Calculated properties

perovskite SrZrO3, (110) film at 0% biaxial strain, space group P-1, pseudocubic axes a ≤ b by LDA (remark: the same calculation in PBEsol on the r2SCAN+rVV10 structure missed its lab check) → a-axis high-frequency permittivity ε∞ 4.64, high-frequency relative permittivity ε∞ in the b direction 4.67, clamped-ion dielectric constant in the c direction 4.67
InGaZnO4 (amorphous), Ga atom (bonded to 4 O; 3.90 Å from the defect) at interstitial H (charge -1; as H on metal; nearest metals In at 1.9 Å, In at 2.0 Å, Zn at 3.3 Å, Zn at 3.3 Å and Ga at 3.3 Å) by r²SCAN (remark: such values missed their lab check; a learned potential made the glass; usually not the lowest form at this charge) → ⁷¹Ga quadrupole coupling C_Q (eQV_zz/h) 26.8 MHz, η (EFG) 0.40
HfZrO4 (space group Cmmm), Hf-site Al by HSE (remark: this charge state isn't settled) → r_min(Al–O), charge state q = +3 1.72 Å, magnitude of the Al displacement from its lattice site for defect charge +3 0.57 Å, r_min(Al–O), charge state q = +2 1.79 Å, magnitude of the Al displacement from its lattice site for defect charge +2 0.35 Å, r_min(Al–O), charge state q = +1 1.82 Å, magnitude of the Al displacement from its lattice site for defect charge +1 0.29 Å
rhombohedral YOF, B interstitial, optimal growth conditions for doping, B at -0.1 eV on a chemical-potential scale where the pure element is 0 by r²SCAN with HSE06 band edges (remark: a lower state may be missing; not checked against measurements) → defect formation energy of the +2 charge state for EF at the valence band edge -3.54 eV, defect formation energy of the +1 charge state for EF at the valence band edge 0.59 eV, defect formation energy of the 0 charge state for EF at the valence band edge 5.11 eV, defect formation energy of the -1 charge state for EF at the valence band edge 10.14 eV, defect formation energy of the -2 charge state for EF at the valence band edge 15.32 eV, defect formation energy of the -3 charge state for EF at the valence band edge 21.07 eV
In-Ga-Zn oxide (amorphous, 1:1:4 metal atomic ratio), O atom (of a hydroxyl; neighbours Zn at 2.06 Å (which has 5 O), In at 2.12 Å (6 O); H at 0.971 Å; 0.97 Å from the defect) at interstitial H (charge -1; as a hydroxyl; nearest metals In at 2.4 Å, Zn at 2.5 Å, In at 2.6 Å, Zn at 2.6 Å and Ga at 3.5 Å) by r²SCAN ΔSCF (remark: a learned potential made the glass; it may ionize in a larger cell; metals trap two of the electrons, and in HSE06 such forms are almost never as stable as charge +1; without the cell's charged background, about 0.2 eV higher per unit of positive charge) → ΔEB(O 1s) with respect to the pristine-film O average 0.25 eV
zinc-blende GaAs (space group F-43m), N on As's site next to a vacancy of Ga, charge -2, spin 1/2, about C1 symmetry by DD-PBE0 on HSE06 geometries → summed spin population Σρ(As) 0.83 electrons, summed spin population Σρ(Ga) 0.17 electrons, summed spin population Σρ(N) 0.00 electrons
In-Ga-Zn oxide (amorphous, 2:1:3 metal atomic ratio), In atom (neighbours O at 2.13, 2.13, 2.20, 2.20 and 2.58 Å; H at 1.88 Å; nearest metal In at 3.16 Å; 1.88 Å from the defect) at an O vacancy holding two H (charge 0; as two H on metals; the missing O was bonded to 1 In and 2 Zn; nearest metals Zn at 2.2 Å, In at 2.2 Å, Zn at 2.4 Å, In at 2.9 Å and Zn at 3.2 Å) by r²SCAN (remark: not checked against measurements; a learned potential made the glass; with the core hole its sign may differ) → initial-state In 1s core-level binding energy shift relative to the In average in the defect-free film 0.26 eV, initial-state contribution to the In 1s binding energy shift, referenced to the same atom with no defect present 0.23 eV
Mg3Hg (space group R32), r²SCAN geometry by GGA-PBEsol → a-axis ρ₀λ figure of merit in the constant-mean-free-path approximation 16.1 ×10⁻¹⁶ Ω m², product of bulk resistivity and electron mean free path for current along c, with constant mean free path 17.2 ×10⁻¹⁶ Ω m², ρ0λ from the directionally averaged conductivity in the constant-mean-free-path approximation 16.5 ×10⁻¹⁶ Ω m²
O-deficient, Sr-doped monoclinic Hf0.25Zr0.75O2 (P21/c), 3.12% of cation sites holding Sr and 1.56% of O sites empty for charge neutrality, unstressed, disorder represented by a single Zr24Hf7SrO63 quasirandom cell by HSE → mean static relative permittivity at constant strain 19.0, smallest principal value of εr^S (static) 16.1, intermediate principal static dielectric constant at constant strain 19.8, largest principal static dielectric constant at fixed strain 21.0
NH3-adsorbed hydroxylated α-Al2O3 (0001) surface, 15.3 bridging OH groups/nm², adsorbed as the whole molecule, 0.73 per square nanometre by RPBE-D3//r²SCAN+rVV10 (remark: not checked against measurements) → adsorption energy (negative if bound) -0.52 eV
an isolated pair of neutral Li and Cs atoms, lowest electronic state found by scalar-relativistic r²SCAN → energy of the highest occupied orbital at an internuclear distance of 2.4 Å -2.85 eV, energy of the highest occupied orbital at an internuclear distance of 2.6 Å -2.79 eV, energy of the highest occupied orbital at an internuclear distance of 2.8 Å -2.73 eV, energy of the highest occupied orbital at an internuclear distance of 3 Å -2.68 eV
inward diffusion of H at the Ru/Si-terminated CsCl-type RuSi(110) surface, 1.4 × 10¹⁴ H atoms/cm², from the preferred subsurface site in the top 2.15 Å to the preferred site 2.15–4.3 Å deep, tunneling not included by rev-vdW-DF2 + harmonic transition-state theory (remark: not checked against measurements) → decadic logarithm of the 200 °C rate coefficient in s⁻¹ 4.7, decadic logarithm of the 300 °C rate coefficient in s⁻¹ 6.2, decadic logarithm of the 400 °C rate coefficient in s⁻¹ 7.1
otherwise H-covered Si(001)-2×1, with one Ge atom just under the site, reaction Si2H6(g) → SiH3* + SiH3* (dissociative adsorption) at the two atoms of one dimer (bare Si and bare Si), 2.36 nm² cell by transition-state theory on HSE06-D3(BJ)//r²SCAN+rVV10 (remark: r2SCAN+rVV10 missed its lab check on barriers) → log rate (base 10, s⁻¹ per free site) with the gas at 1 Torr as the initial state, at 400 °C 2.8, log rate (base 10, s⁻¹ per free site) with the gas at 1 Torr as the initial state, at 600 °C 2.6, log rate (base 10, s⁻¹ per free site) with the gas at 1 Torr as the initial state, at 800 °C 2.5, log rate (base 10, s⁻¹ per free site) with the gas at 1 Torr as the initial state, at 1000 °C 2.4, log10 k (s⁻¹) for barrier crossing from the adsorbed state, 400 °C 9.3, log10 k (s⁻¹) for barrier crossing from the adsorbed state, 600 °C 10.0
gas-phase dissociative ionization e⁻ + Y(MeCp)2 → Y(MeCp) + MeCp⁺ + 2 e⁻ by B2GP-PLYP-D3(BJ)//ωB97X-D3(BJ) (remark: not checked against measurements; a ground state's spin is unsure) → Eth (thermochemical, 0 K) 12.07 eV
the reaction SiH3OC(CH3)(CHC(CH3)(O))* → acac* + SiH3* on Mo(111), acac: acetylacetonate by optB88-vdW//rev-vdW-DF2 (remark: the same calculation in rev-vdW-DF2 missed its lab check; a lower, chelated state may have been missed; it probably has a faster way to split; only an estimate, as no saddle converged) → barrier height from the adsorbed reactant to the transition state 0.04 eV
orthorhombic Pca2_1 HfO2:Zr with Zr on 50% of cation sites and the dopants put into adjacent cation planes in turn, the planes normal to the polar phase's c axis, uniform P → −P switching, polar ↔ spacer layer conversion, unstressed Hf16Zr16O64 cell by r²SCAN (remark: the same calculation in r2SCAN+rVV10 missed its lab check; another path to the same state is lower; real films switch at far lower fields) → Ec (intrinsic, max. path slope, forward) 13.4 MV/cm, intrinsic coercive field from max. dE/dP along the path, backward switching 13.7 MV/cm
gaseous Cu(CO), name: carbonylcopper by ωB97M-V//ωB97X-D3(BJ) (remark: not checked against measurements) → vertical ionization energy 6.69 eV, adiabatic ionization potential 6.44 eV, vertical electron affinity EA_v 0.54 eV
single Cu adatom on Cu(100) with 25% of the surface-layer atoms replaced by Sb by transition-state theory on RPBE with r²SCAN+rVV10's prefactor (remark: not checked against measurements; the adatom is metastable, as it's lower once it enters or rearranges the surface; the added element's arrangement is assumed; the prefactor is assumed, and may be tenfold off; only a scale, as the barrier is under 3 kT) → per-path rate constant for adatom exchange with a surface atom at 400 °C 2.2e+11 s⁻¹
Os (space group P63/mmc), H trapped at a vacancy by r²SCAN (remark: not checked against measurements) → common logarithm of the vacancy content per matrix atom that puts half of the H in H–vacancy complexes at 100 °C -13.0, common logarithm of the vacancy content per matrix atom that puts half of the H in H–vacancy complexes at 400 °C -7.3, common logarithm of the vacancy content per matrix atom that puts half of the H in H–vacancy complexes at 800 °C -4.7
the (10-14) twin boundary in WC-type TaN by RPBE (remark: not checked against measurements; a lower structure may exist) → GBE (grain boundary energy) 2.013 J m-2
AuCu3-type YTl3, r²SCAN geometry by HSE06 + Boltzmann transport with a constant mean free path (remark: the same calculation in r2SCAN missed its lab check; the mean Hall coefficient's sign depends on the scattering that is assumed) → initial slope dρ_H/dB of the ordinary Hall resistivity at 295 K (negative if electron-like) 0.475 ×10⁻¹⁰ m³/C
methyl-capped low-cristobalite SiO2(101) with 2.4 trimethylsiloxyl groups and 2.4 OH per nm², etch step (*O)Si(CH3)3 + H2O(g) → *OH + Si(CH3)3(OH)(g) (H2O breaking the last Si-O back bond), lateral cell area of 1.63 nm² by transition-state theory on RPBE//r²SCAN+rVV10 (remark: r2SCAN+rVV10 missed its lab check on barriers; a higher saddle may lie on the way) → lg(r/s⁻¹) per free surface site at 250 °C, starting from the gas at a pressure of 1 Torr -12.6, lg(r/s⁻¹) per free surface site at 600 °C, starting from the gas at a pressure of 1 Torr -6.9, log10 k (k in s⁻¹) at 25 °C, starting from the adsorbed state -17.1, log10 k (k in s⁻¹) at 250 °C, starting from the adsorbed state -4.6, log10 k (k in s⁻¹) at 600 °C, starting from the adsorbed state 2.0
gaseous NO by PBE0-D3(BJ) → molecular dipole 0.15 D, HOMO energy -6.28 eV, calculated energy gap between the HOMO and LUMO 3.62 eV, zero-point correction 12.1 kJ/mol, standard entropy S° at 298 K 211 J/(mol K)
aqueous conversion of [WO2(HPO4)(OH)2(H2O)]²⁻ (distorted octahedral, singlet, ligand bound by 1 phosphoryl O, protonated at phosphoryl O) to [WO3(H2PO4)(OH)]²⁻ (trigonal bipyramidal, singlet, ligand bound by 1 phosphoryl O, protonated at phosphoryl O ×2), balanced by liquid water; ligand, in any protonation state: phosphate by PBE0-D3(BJ)/SMD//B3LYP-D4 with no outer waters (remark: not checked against measurements) → standard Gibbs free energy change at 25 °C -7.1 kJ/mol
clean (0001) surface of ruthenium, tetrakis(dimethylamido)hafnium adsorbed on a full inhibitor layer of 3-hexyne (bound by hexyne → C6H9* + ½ H2; 3.2 per nm²), less one molecule per cell,, lateral cell area 1.57 nm², under 10 Pa of gas by transition-state theory on rev-vdW-DF2//r²SCAN+rVV10 (remark: not checked against measurements; a better pose may have been missed; with estimated vibrations) → log10 θeq of the intact molecule at 250 °C, neglecting reactions -10.6
gaseous IrMe2⁺, triplet, cation of: dimethyliridium by B2GP-PLYP-D3(BJ)//ωB97X-D3(BJ) (remark: the singlet is spin-contaminated, so the true gap is probably about twice this) → ΔE(triplet → singlet) excluding zero-point energy 0.26 eV
reaction TiCl4* + SiI3* → TiCl3* + SiClI3* on Si-terminated C49-TiSi2(021) (axes a < c < b) by harmonic transition-state theory on rev-vdW-DF2 (remark: this method missed its lab check on barriers; the surface itself rearranges; close to its periodic image, so may depend on the cell's size; DFT didn't follow the whole path) → common logarithm of the rate constant of the back reaction in s⁻¹ per site, at 300 °C and unit coverages 12.5
substitutional N on the O site in amorphous In-Zn-O (In:Zn = 2:1), at the oxygen site whose three bonds to indium measured 2.04, 2.05 and 2.11 Å before defect formation by HSE (remark: a learned potential made the glass; not checked against measurements, and a related check on crystals missed; the RPA puts such levels lower in energy; one site in one model; includes a lasting rearrangement of the glass) → (−1/+1) CTL below the CBM 0.57 eV
otherwise clean Si(001)-2×1 at ε∥ = +1.5%, reaction SiH2Cl* → SiH2* + Cl* (decomposition of an adsorbed fragment; the group's Cl moves to a surface Si atom that is three or more bonds from its site, and its Si atom bonds to a surface Si atom that is two bonds from its site) at the two atoms of one dimer (Si-SiH2Cl and Si-Cl), 2.44 nm² slab cell by transition-state theory on HSE06-D3(BJ)//r²SCAN+rVV10 (remark: r2SCAN+rVV10 missed its lab check on barriers; a bare dimer is flat rather than buckled in some state; on this stretched face a flat dimer may be lower; the path was followed in a higher electronic state) → common logarithm of the rate constant in s⁻¹ for going from the path's initial state over the barrier at 400 °C 5.7, common logarithm of the rate constant in s⁻¹ for going from the path's initial state over the barrier at 600 °C 7.2, common logarithm of the rate constant in s⁻¹ for going from the path's initial state over the barrier at 800 °C 8.1, common logarithm of the rate constant in s⁻¹ for going from the path's initial state over the barrier at 1000 °C 8.7
an isolated pair of neutral F and Ge atoms, lowest electronic state found, relative to the separate atoms by scalar-relativistic CCSD(T) (remark: not checked against measurements) → interaction energy ΔE_int at 0.15 Å 9671.6 eV, interaction energy ΔE_int at 0.2 Å 5528.5 eV, interaction energy ΔE_int at 0.25 Å 3524.9 eV, interaction energy ΔE_int at 0.3 Å 2349.8 eV, interaction energy ΔE_int at 0.35 Å 1584.5 eV, interaction energy ΔE_int at 0.4 Å 1098.8 eV
AlN(10-10), with one NH2 on each top Al and one H on each top N, etch step *Al + *NH2 + HF(g) → *Al-F + NH3(g) (HF turning NH2 into NH3), 0.93 nm² cell by RPBE//r²SCAN+rVV10 (remark: not checked against measurements; a higher saddle may lie on the way; the saddle covers only a later part of the step) → ΔE‡ relative to the initial state of the path 0.64 eV, energy of the transition state with respect to the infinitely separated reactants -0.04 eV
formation of acac_ads and H_ads from Hacac_ads on the Rh(111) slab, Hacac: acetylacetone (enol), acac: acetylacetonate by RPBE//rev-vdW-DF2 → Ea,app (from the gas-phase reactant) 1.17 eV